DFT results

At the MACE-MPA-0 (machine-learned potential) level, Ta$_{3}$WB$_{4}$ in No. 8 (ordered Cm structure) shows a volume of 11.1 Å³ per atom.